We ran HSE on the neutral Al vacancy (next to 6 Al, 4 Ir and 4 Pt) in Al4NiPtIr2 (P4mm) (32-atom cell) and found that its density of states within about 0.4 eV of the Fermi level is 0.246 states/eV per atom.
When the neutral Ni vacancy (site 1 of 4) in InNi8Ca3 (R3m) (36-atom cell) is calculated with GGA-PBEsol, the density of states within about 0.4 eV of the Fermi level is 0.902 states/eV per atom.
When MoMnCo6 (Amm2) is calculated with GGA-PBEsol (remark: doubtful: the cells may be in different spin or electronic states, so their differences needn't come from the stated change), the density of states within about 0.4 eV of the Fermi level is 1.208 states/eV per atom.
When Al3Pd (Pnma) is calculated with r2SCAN+D3(BJ), the density of states within about 0.4 eV of the Fermi level is 0.235 states/eV per atom.
We ran r²SCAN on Sr3SbO6 (R-3) and found that its density of states within about 0.4 eV of the Fermi level is 0.839 states/eV per atom.
When a Be atom occupying a Co lattice site in C15 Co2Ti (25% Be) is calculated with HSE, the density of states within about 0.4 eV of the Fermi level is 0.459 states/eV per atom.
When Hf substituting for Sc (next to 12 Co, 1 Sc and 3 Zr) in Sc3ZrCo8 (R3m) (1 in 9) is calculated with optB86b-vdW, the density of states within about 0.4 eV of the Fermi level is 1.292 states/eV per atom.
When a substitutional Ca dopant (12-fold site) in W (Pm-3n) (1 in 32) is calculated with r²SCAN, the density of states within about 0.4 eV of the Fermi level is 0.517 states/eV per atom.
We ran LDA on AlNiCoTa (F-43m) and found that its density of states within about 0.4 eV of the Fermi level is 0.879 states/eV per atom.
When Mo3Ti (Cmmm) is calculated with vdW-DF3-opt2 (remark: doubtful: the average over energy may be far from the value at the Fermi level itself, and can even change the other way), the density of states within about 0.4 eV of the Fermi level is 0.873 states/eV per atom.
When the neutral O vacancy (next to 6 Ba) in RhBa4O6 (I4/mmm) (33-atom cell) is calculated with r²SCAN, the density of states within about 0.4 eV of the Fermi level is 0.313 states/eV per atom.
When an In atom occupying a Si lattice site (4-fold site) in NiZr2Si2 (C2/m) (1 in 12) is calculated with LDA (remark: doubtful: the average over energy may be far from the value at the Fermi level itself, and can even change the other way), the density of states within about 0.4 eV of the Fermi level is 0.563 states/eV per atom.
We ran HSE12s on neutral F in an interstitial position in TaHf4Se10 (P-3m1) (45-atom cell) and found that its density of states within about 0.4 eV of the Fermi level is 0.182 states/eV per atom.
When Zr2HfSc (Pnma) is calculated with r2SCAN+SOC, the density of states within about 0.4 eV of the Fermi level is 0.926 states/eV per atom.
We ran HSE12s on Ti3Hf3C2N4 (P4mm) and found that its density of states within about 0.4 eV of the Fermi level is 0.228 states/eV per atom.
We ran HSE on La substituting for Zr (6-fold site) in hexagonal ZrO (P-62m) (1 in 18) and found that its density of states within about 0.4 eV of the Fermi level is 0.129 states/eV per atom.
When a Si atom occupying an As lattice site (site 3 of 3) in Al5BN3As3 (P3m1) (1 in 12) is calculated with GGA-PBEsol, the density of states within about 0.4 eV of the Fermi level is 0.164 states/eV per atom.
When V3TiN4 (Pm-3m) is calculated with GGA-PBEsol, the density of states within about 0.4 eV of the Fermi level is 0.742 states/eV per atom and the highest zone-centre vibration of the computed cell is 597.9 cm⁻¹.
We ran rev-vdW-DF2 on TaZr2TiSe8 (C2/m) and found that its density of states within about 0.4 eV of the Fermi level is 0.378 states/eV per atom.
When Pb substituting for Ag in Co2AgAl (P-6m2) (1 in 9) is calculated with GGA-PBEsol, the density of states within about 0.4 eV of the Fermi level is 1.130 states/eV per atom, the spin polarisation near the Fermi level is -44.62 % and the largest spin moment on one atom is 0.998 μB.
We ran rev-vdW-DF2 on an Au atom occupying a Sc lattice site in Sc2C (P-3m1) (1 in 18) and found that its density of states within about 0.4 eV of the Fermi level is 0.762 states/eV per atom.
When BiY2O2 (I4/mmm) is calculated with HSE03, the density of states within about 0.4 eV of the Fermi level is 0.112 states/eV per atom.
We ran GGA-PBEsol on Bi substituting for Si (next to 7 Co and 1 Pt) in Co3Pt2NiSi3 (P3m1) (1 in 12) and found that its density of states within about 0.4 eV of the Fermi level is 0.741 states/eV per atom.
We ran WC on purple plague (Al2Au) (Fm-3m) and found that its density of states within about 0.4 eV of the Fermi level is 0.296 states/eV per atom.